We ran Boltzmann equation in r2SCAN, with Hg's mass set to 112.4 on monoclinic Cd2HgS3 (Cc) (temperature: 300, mass of: Hg, mass: 112.4) and found that its share of the heat-carrying phonons' scattering that is by four-phonon collisions at 300 K by the Boltzmann equation in r2SCAN, with one element's mass changed is 41.5 %, its free path beyond which half of the heat is carried at 300 K by the Boltzmann equation in r2SCAN, with one element's mass changed is 27.0 nm, its lattice thermal conductivity along a at 300 K by the Boltzmann equation in r2SCAN, with one element's mass changed is 1.97 W/(m K), its lattice thermal conductivity along b at 300 K by the Boltzmann equation in r2SCAN, with one element's mass changed is 1.87 W/(m K) and its lattice thermal conductivity along c at 300 K by the Boltzmann equation in r2SCAN, with one element's mass changed is 1.99 W/(m K).
We ran Boltzmann equation in r2SCAN+rVV10, with Cd's mass set to 200.6 on orthorhombic Cd3S2Se (Fdd2) (temperature: 300, mass of: Cd, mass: 200.6) and found that its share of the heat-carrying phonons' scattering that is by four-phonon collisions at 300 K by the Boltzmann equation in r2SCAN, with one element's mass changed is 34.1 %, its free path beyond which half of the heat is carried at 300 K by the Boltzmann equation in r2SCAN, with one element's mass changed is 99.2 nm, its lattice thermal conductivity along a at 300 K by the Boltzmann equation in r2SCAN, with one element's mass changed is 3.81 W/(m K), its lattice thermal conductivity along b at 300 K by the Boltzmann equation in r2SCAN, with one element's mass changed is 3.62 W/(m K) and its lattice thermal conductivity along c at 300 K by the Boltzmann equation in r2SCAN, with one element's mass changed is 3.91 W/(m K).
We ran Boltzmann equation in r2SCAN+rVV10, with Ca's mass set to 24.3 on monoclinic Ca3SSe2 (Cc) (temperature: 300, mass of: Ca, mass: 24.3) and found that its share of the heat-carrying phonons' scattering that is by four-phonon collisions at 300 K by the Boltzmann equation in r2SCAN, with one element's mass changed is 9.2 %, its free path beyond which half of the heat is carried at 300 K by the Boltzmann equation in r2SCAN, with one element's mass changed is 20.1 nm, its lattice thermal conductivity along a at 300 K by the Boltzmann equation in r2SCAN, with one element's mass changed is 3.17 W/(m K), its lattice thermal conductivity along b at 300 K by the Boltzmann equation in r2SCAN, with one element's mass changed is 2.74 W/(m K) and its lattice thermal conductivity along c at 300 K by the Boltzmann equation in r2SCAN, with one element's mass changed is 3.17 W/(m K).
When monoclinic Cu2Se3Si (Cc) (temperature: 300, mass of: Cu, mass: 6.9) is calculated with Boltzmann equation in r2SCAN+rVV10, with Cu's mass set to 6.9, the share of the heat-carrying phonons' scattering that is by four-phonon collisions at 300 K by the Boltzmann equation in r2SCAN, with one element's mass changed is 16.9 %, the free path beyond which half of the heat is carried at 300 K by the Boltzmann equation in r2SCAN, with one element's mass changed is 121.5 nm, the lattice thermal conductivity along a at 300 K by the Boltzmann equation in r2SCAN, with one element's mass changed is 11.48 W/(m K), the lattice thermal conductivity along b at 300 K by the Boltzmann equation in r2SCAN, with one element's mass changed is 10.82 W/(m K) and the lattice thermal conductivity along c at 300 K by the Boltzmann equation in r2SCAN, with one element's mass changed is 10.71 W/(m K).